Computed values

At the r2SCAN+rVV10 level, a single Sb atom adsorbed at the B step edge (triangular microfacet) of Ti(0001) (remark: this method missed its lab check on barriers) shows a hopping barrier on the upper terrace of 0.112 eV, a hopping barrier along the step's foot of 0.280 eV, a barrier for descending the step by a hop, from its upper edge of 1.012 eV, a Ehrlich-Schwoebel barrier by a hop (descent saddle less terrace saddle) of 0.720 eV, a barrier for descending the step by exchange, from its upper edge of 0.170 eV and a Ehrlich-Schwoebel barrier by exchange (descent saddle less terrace saddle) of -0.122 eV.
According to PBEsol, a single Cu adatom at an A step (with a square microfacet) of Zn(0001) (remark: the same calculation in r2SCAN+rVV10 missed its lab check on barriers; the adatom is metastable, as it's lower once it enters or rearranges the surface) has a hopping barrier on the upper terrace of 0.058 eV, a hopping barrier along the step's foot of 0.350 eV, a barrier for descending the step by a hop, from its upper edge of 0.022 eV, a Ehrlich-Schwoebel barrier by a hop (descent saddle less terrace saddle) of -0.018 eV, a barrier for descending the step by exchange, from its upper edge of 0.005 eV and a Ehrlich-Schwoebel barrier by exchange (descent saddle less terrace saddle) of -0.035 eV.
At the r2SCAN+rVV10 level, a single Ru adatom at a close-packed step of V(110) (remark: this method missed its lab check on barriers) shows a hopping barrier on the upper terrace of 0.311 eV, a barrier for descending the step by a hop, from its upper edge of 1.860 eV, a Ehrlich-Schwoebel barrier by a hop (descent saddle less terrace saddle) of 1.832 eV, a barrier for descending the step by exchange, from its upper edge of 0.304 eV and a Ehrlich-Schwoebel barrier by exchange (descent saddle less terrace saddle) of 0.276 eV.
At the PBEsol level, a single In adatom at an A step (with a square microfacet) of Hf(0001) (remark: the same calculation in r2SCAN+rVV10 missed its lab check on barriers) shows a hopping barrier on the upper terrace of 0.129 eV, a hopping barrier along the step's foot of 0.378 eV, a barrier for descending the step by a hop, from its upper edge of 0.796 eV, a Ehrlich-Schwoebel barrier by a hop (descent saddle less terrace saddle) of 0.753 eV, a barrier for descending the step by exchange, from its upper edge of 0.482 eV and a Ehrlich-Schwoebel barrier by exchange (descent saddle less terrace saddle) of 0.439 eV.
At the PBEsol level, a single Pd adatom at an A step (with a square microfacet) of Os(0001) (remark: the same calculation in r2SCAN+rVV10 missed its lab check on barriers) shows a hopping barrier on the upper terrace of 0.245 eV, a hopping barrier along the step's foot of 0.758 eV, a barrier for descending the step by a hop, from its upper edge of 0.561 eV and a Ehrlich-Schwoebel barrier by a hop (descent saddle less terrace saddle) of 0.090 eV.
According to r2SCAN+rVV10, a single Co adatom at a B step (with a triangular microfacet) of Ag(111) (remark: this method missed its lab check on barriers) has a hopping barrier on the upper terrace of 0.057 eV, a hopping barrier along the step's foot of 0.345 eV, a barrier for descending the step by a hop, from its upper edge of 0.492 eV, a Ehrlich-Schwoebel barrier by a hop (descent saddle less terrace saddle) of 0.432 eV, a barrier for descending the step by exchange, from its upper edge of 0.087 eV and a Ehrlich-Schwoebel barrier by exchange (descent saddle less terrace saddle) of 0.027 eV.
At the PBEsol level, a single W atom adsorbed at the B step edge (triangular microfacet) of Al(111) (remark: the same calculation in r2SCAN+rVV10 missed its lab check on barriers; the adatom is metastable, as it's lower once it enters or rearranges the surface; it may sink or react before it hops) shows a hopping barrier on the upper terrace of 0.277 eV, a barrier for descending the step by a hop, from its upper edge of 0.905 eV, a Ehrlich-Schwoebel barrier by a hop (descent saddle less terrace saddle) of 0.618 eV, a barrier for descending the step by exchange, from its upper edge of 0.033 eV and a Ehrlich-Schwoebel barrier by exchange (descent saddle less terrace saddle) of -0.253 eV.
At the r2SCAN+rVV10 level, a single Ni atom adsorbed at the B step edge (triangular microfacet) of Ir(111) (remark: this method missed its lab check on barriers; the search for paths was incomplete; a saddle lies slightly off the traced path) shows a hopping barrier on the upper terrace of 0.259 eV, a hopping barrier along the step's foot of 0.593 eV, a barrier for descending the step by a hop, from its upper edge of 0.485 eV, a Ehrlich-Schwoebel barrier by a hop (descent saddle less terrace saddle) of 0.234 eV, a barrier for descending the step by exchange, from its upper edge of 0.926 eV and a Ehrlich-Schwoebel barrier by exchange (descent saddle less terrace saddle) of 0.675 eV.
At the r2SCAN+rVV10 level, a single W adatom at a B step (with a triangular microfacet) of Re(0001) (remark: this method missed its lab check on barriers) shows a hopping barrier on the upper terrace of 0.376 eV, a hopping barrier along the step's foot of 0.465 eV, a barrier for descending the step by a hop, from its upper edge of 1.671 eV, a Ehrlich-Schwoebel barrier by a hop (descent saddle less terrace saddle) of 1.300 eV, a barrier for descending the step by exchange, from its upper edge of 0.884 eV and a Ehrlich-Schwoebel barrier by exchange (descent saddle less terrace saddle) of 0.512 eV.
At the PBEsol level, a single Rh adatom at a close-packed step of Nb(110) (remark: the same calculation in r2SCAN+rVV10 missed its lab check on barriers) shows a hopping barrier on the upper terrace of 0.469 eV, a hopping barrier along the step's foot of 0.482 eV, a barrier for descending the step by a hop, from its upper edge of 1.347 eV, a Ehrlich-Schwoebel barrier by a hop (descent saddle less terrace saddle) of 0.948 eV, a barrier for descending the step by exchange, from its upper edge of 0.538 eV and a Ehrlich-Schwoebel barrier by exchange (descent saddle less terrace saddle) of 0.139 eV.
According to r2SCAN+rVV10, a single Ag adatom at a close-packed step of Au(100) (remark: this method missed its lab check on barriers) has a hopping barrier on the upper terrace of 0.581 eV, a hopping barrier along the step's foot of 0.359 eV, a barrier for descending the step by a hop, from its upper edge of 0.777 eV, a Ehrlich-Schwoebel barrier by a hop (descent saddle less terrace saddle) of 0.204 eV, a barrier for descending the step by exchange, from its upper edge of 0.562 eV and a Ehrlich-Schwoebel barrier by exchange (descent saddle less terrace saddle) of -0.011 eV.